First-principles data

crystal	space group	case	functional	result
Na22Sb7S31	P2	-	PET-OMat corrected by r²SCAN, by classical dynamics	activation energy of Na's diffusion with 2% of its sites empty, in dynamics under a potential corrected by DFT 0.16 eV; log10 of Na's tracer diffusion coefficient (or its upper limit) at 600 K with 2% of its sites empty, in dynamics under a potential corrected by DFT -5.02 cm²/s; log ionic conductivity of Na (or its upper limit) at 600 K with 2% of its sites empty -0.03 log₁₀ of S/cm
NaCoTiO4	P21/m	element: Na, temperature: 600, vacancies: 2	PET-MAD corrected by r²SCAN, by classical dynamics	activation energy of Na's diffusion with 2% of its sites empty, in dynamics under a potential corrected by DFT 0.34 eV